Task: estimate the r2SCAN+rVV10//rev-vdW-DF2 result for solid Ti(C8H14NO2)2(NEt2)2 (C8H14NO2 has SMILES COCCN=C(C)C=C(C)[O-]) (hypothetical P21/c molecular crystal with 4 formula units in the primitive cell, packing taken from the Zr analog) (remark: the same calculation in rev-vdW-DF2 missed its lab check on differences between like compounds).
Answer: electronic energy change on sublimation (no vibrational terms) 160.7 kJ/mol and subl. enthalpy (298 K, ΔE_static − 2RT approximation) 155.8 kJ/mol

Task: estimate the r²SCAN result for Hf0.75Zr0.25O2:Mg (Pca2₁, 3.12% cation-site substitution, 1.56% of O sites vacant for charge balance) (unstressed, one Hf23Zr8MgO63 SQS, +P to −P along the lowest unconstrained path located, 32 f.u. switched) (remark: not checked against measurements).
Answer: ferroelectric switching energy barrier 56.0 meV per formula unit

Q: What does LAK on r2SCAN geometries give for an In atom (bonded to 6 O; 3.35 Å from the defect) at an O vacancy with one H 2.1 Å away (charge -1; as H on metal; the missing O was bonded to 3 In and 1 Zn; the metals nearest to the vacant site are In at 1.6 Å, In at 1.8 Å, Zn at 2.4 Å, In at 2.8 Å and In at 3.5 Å) in amorphous InGaZnO_x (In/Ga/Zn molar ratio 10/1/1) (remark: such values missed their lab check, which had only other elements; a learned potential made the glass; it may ionize in a larger cell; metals trap two of the electrons, and in HSE06 such forms are almost never as stable as charge +1)?
A: The ¹¹⁵In quadrupolar coupling constant C_Q is -235 MHz.

Q: What does RPBE//rev-vdW-DF2 give for the reaction Al(CH3CH(CH2)CH3)2(Cp)* → Al(CH3CH(CH2)CH3)2* + (Cp)* on Al-terminated Ni2Al3(10-11)?
A: The E_TS − E(gas-phase reactant) is -0.06 eV.

Task: estimate the HISS result for Si on Al's site next to interstitial H in α-Al2O3 (R-3c) (net spin 0 μB at charge +2 and 1 μB at charge +1) (remark: it has rearranged away from the named sites; one charge is never the lowest (negative U); the pair isn't bound at some charges; one vibration describes it poorly; from an extrapolated curve; such barriers missed their lab check, and real ones can be far lower).
Answer: classical barrier to electron trapping by the defect in charge state +2, from configuration-coordinate curves 0.31 eV and Marcus barrier for electron capture in charge state +2 0.17 eV

Task: estimate the ωB97X-D3(BJ) result for the reactant adduct in the vapor-phase ligand-exchange step Ta(CH3)3Cl2 + GeH4 → TaH(CH3)2Cl2 + GeH3CH3 (in the singlet electronic state).
Answer: ΔS with respect to the free reactants at 298 K and 1 bar -112.7 J/(mol K) and sum of Hirshfeld charges on the atoms of the first reactant 0.00 e

Q: What does r2SCAN+rVV10//rev-vdW-DF2 give for SiHCl3 adsorbed on silicon-terminated RhSi(011) with the MnP structure (lattice axes b < a < c) and a precoverage of 7.6 Cl per nm² (surface cell area 1.58 nm²) (remark: the same calculation in rev-vdW-DF2 missed its lab check on clean surfaces; it binds differently on the clean surface)?
A: The E_ads − E_ads(clean surface), positive if weaker is 0.21 eV.

Q: What does r2SCAN+rVV10 on rev-vdW-DF2 geometries give for an ordered monolayer of the thiol C10H5F17S (R-SH → RS* + ½ H2, R = 1H,1H,2H,2H-perfluorodecyl) on pristine (110) facet of Cu (molecular coverage 2.79 nm⁻², 1 per periodic cell) (remark: this kind of calculation missed its lab check; without the metal adatoms that real thiolates bind; such changes were mostly too negative; a thicker slab binds a little more weakly)?
A: The overlayer-induced change in work function ΔW is 0.32 eV.